Calculated properties

* Cs₂MnH₃F₃ in Fmm2: PBEsol mean distance from H to its nearest neighbour 1.612 Å